At the r2SCAN level, Al3Nb2Hf4C3 (C2/c, No. 15) shows a lattice constant a of 9.628 Å, a lattice constant b of 5.562 Å, a lattice constant c of 14.50 Å and a β of the conventional cell of 102.8 °.
According to LDA, Se substituting for Sb (next to 1 Al and 3 In) in InAlAsSb (Pm) (1 in 6) has a calculated gap between filled and empty levels of 0.000 eV.
At the r2SCAN+rVV10+SOC level, a substitutional Sc impurity at the Zr site (Sc_Zr) (site 3 of 3) in Zr3SSe3Te2 (P3m1, No. 156) (1 out of 12) shows a density of states within about 0.4 eV of the Fermi level of 0.171 states/eV per atom.
According to LDA, Mo2V (Cmcm, No. 63) (remark: doubtful: it includes the strain energy of another functional's geometry) has an energy of formation of -0.10 eV per atom.
According to LDA, a neutral B-on-Co antisite defect (B_Co) in Co4ScMgB4 (P4/mmm, No. 123) (40-site supercell) has a density of states within about 0.4 eV of the Fermi level of 0.467 states/eV per atom.
At the r2SCAN level, FeRuTiGe (F-43m, No. 216) shows a volume of 12.9 Å³ per atom.
According to r2SCAN+D3(BJ)-ATM, a substitutional Br impurity at the O site (Br_O) (site 1 of 3) in BiAg2O3 (Pnn2, No. 34) (1 out of 12) has a net spin moment of the cell of 1 μB and a largest spin moment on one atom of 0.168 μB.
According to PET-OMat-S+D3(BJ) (machine-learned potential), a free-standing 2D crystal of Hf3S5Te (P31m, No. 157) (thickness 1 layer) has an energy of formation of -1.46 eV per atom.
At the PET-OMat-S (machine-learned potential) level, PtY3Mg3Si2 (P-62m, No. 189) shows an energy of formation of -0.77 eV per atom.
According to LDA, Ru substituting for Ir (4-fold site) in Sc2VIr5B2 (P4/mbm) (1 in 20) has a density of states within about 0.4 eV of the Fermi level of 0.628 states/eV per atom, a spin polarisation near the Fermi level of 6.06 % and a largest spin moment on one atom of 0.224 μB.
At the MACE-MPA-0 (machine-learned potential) level, Ni3Pt2Fe3Mn2 (P4mm, No. 99) (remark: not the ground state) shows an elastic constant C44 of 112.8 GPa, a Poisson's ratio (Hill average) of 0.321, a longitudinal speed of sound in a polycrystal of 4.914 km/s, a transverse speed of sound in a polycrystal of 2.523 km/s and an elastic Debye temperature of 357.9 K.
At the PBEsol level, titanium dioxide-II (Pbcn, No. 60) shows an energy of formation of -3.15 eV per atom. As measured, TiO2 (rutile, P42/mnm) has a formation enthalpy of -912 kJ/mol (298 K).
At the SevenNet-l3i5 (machine-learned potential) level, CoCdLi2N2 (Cm, No. 8) shows an elastic constant C44 of 18.12 GPa, a Poisson's ratio (Hill average) of 0.348, a longitudinal speed of sound in a polycrystal of 4.481 km/s, a transverse speed of sound in a polycrystal of 2.165 km/s and an elastic Debye temperature of 319.7 K.
According to HSE12s, HfScP2(10-10) (R-3m, No. 166) (10.6 Å slab) has a density of states within about 0.2 eV of the Fermi level of 0.395 states/eV per atom.
According to r2SCAN, a slab cut parallel to the (0001) plane of AlCo2Ge2 (with a thickness of about 9 Å, orientation given in the ordered crystal's own axes) has a calculated band gap of 0.00 eV.
According to HSE06, a slab cut parallel to the (0001) plane of W3Nb4 (approximately 13 Å thick, {111} in cubic notation, with molybdenum replacing the outermost tungsten) has a calculated band gap of 0.00 eV.
At the r2SCAN level, CaRhZn2 (Cmcm) shows a density of states within about 0.4 eV of the Fermi level of 0.415 states/eV per atom.
At the PET-MAD-S 1.6 (machine-learned potential) level, InAg2 (Pnma, No. 62) shows an energy of formation of -0.04 eV per atom.
According to EV93, Sc3Te4(001) (C2/m, No. 12) (12.6 Å slab) has a work function of 4.19 eV.
According to HSE06, a substitutional Te impurity at the S site (Te_S) in Al2SSe2 (I41md, No. 109) (1 out of 6) has a calculated widest gap near the Fermi level of 3.322 eV and a calculated gap between filled and empty levels of 3.322 eV.
At the HSE06 level, Zr3Ni2Ge4(010) (C2/m, No. 12) (8.0 Å slab) (remark: doubtful: it includes the strain energy of another functional's geometry) shows a surface energy of 1.65 J/m².
At the r2SCAN+rVV10 level, a neutral Ag interstitial in AuAg12Sn6 (R-3) (38-atom cell, from the pure elements) (remark: doubtful: it includes the strain energy of another functional's geometry) shows a defect formation energy of -0.32 eV.
At the PBEsol level, Cu2PuSi2(100) (I4/mmm, No. 139) (7.9 Å slab) (remark: not the ground state) shows a net moment of 1.08 μB per atom.
According to vdW-DF3-opt2, NiHfGe(110) (F-43m, No. 216) (6.1 Å slab) has a work function of 4.45 eV.
According to HSE06+BSE, delafossite silver aluminate (R-3m, No. 166) has a reflectance at 589 nm of 18.19 % and a refractive index at 589 nm of 2.487.
According to LDA, In2CuAgTe4(100) (I-42m, No. 121) (6.3 Å slab) (remark: doubtful: it includes the strain energy of another functional's geometry) has a surface energy of 0.82 J/m².
At the SOGGA level, F substituting for O (site 3 of 6) in BaLaZnNbO6 (P1) (1 in 24) shows a net spin moment of the cell of 1 μB and a largest spin moment on one atom of 0.578 μB.
According to SevenNet-l3i5+D3(BJ) (machine-learned potential), a neutral Al-on-Ti antisite defect (Al_Ti) in Al2TiCl8 (C2/c, No. 15) (44-site supercell, all Δμ = 0 relative to the elemental phases) has a defect formation energy of 0.63 eV.
At the SevenNet-l3i5 (machine-learned potential) level, La2GdO3 (P-3m1, No. 164) shows a bulk modulus of 142 GPa.
According to GW (G0W0@PBEsol), a sheet of InGaCl6 has a calculated band gap of 7.00 eV.
At the r2SCAN+rVV10 level, the neutral Pd vacancy (V_Pd) (site 3 of 4) in InCu4Pd7 (P-1, No. 2) (24-site supercell, all Δμ = 0 relative to the elemental phases) shows a defect formation energy of 1.36 eV.
At the r2SCAN+SOC level, HfTlS2F(010) (P21/m, No. 11) (7.3 Å slab) shows an ionization potential of 6.14 eV.